{"formula": "ordered Mg0.8Zn0.2Se", "sg": "P3m1, #156", "case": "(11-20) surface", "xc": "the study of adsorption in HSE06 (starting from r²SCAN+rVV10's structures)", "CO adsorption energy (HSE06) [eV]": -0.40}